r2SCAN+rVV10 gives the band of the rock of SiH3 bonded to Ge (2 modes per cell) at the reacting site after the step SiH3Cl(g) → SiH3* + Cl* (at the two atoms of one dimer (bare Ge and bare Ge)) on Si(001)-2×1 with all other surface sites capped by H (2.4 nm² cell) (remark: not checked against measurements; the product may have lower forms) an IR band intensity per simulation cell (electric field along the surface normal) of 1.0 km/mol.

DFT (PBEsol) predicts that the band of the Hf-Cl stretch of Cl bonded to Hf (one mode per cell) at the reacting site after the step O-H* + O-HfCl3* → (O)2HfCl2* + HCl (earlier: HfCl4 binds at O-H and loses Cl as HCl) on amorphous InGaZnO4 with a surface OH density of 6.9 nm⁻² (1.2 nm² cell) (remark: not checked against measurements; one small patch, and a learned potential made the glass; the product may have lower forms; less sure, as it couples to atoms that were held; rough, from few k-points) has an infrared intensity per cell, sum of the two in-plane polarizations of 14 km/mol.